At the GGA-PBE level, AlGa (Pm, no. 6) shows a density of states within about 0.4 eV of the Fermi level of 0.363 states/eV per atom.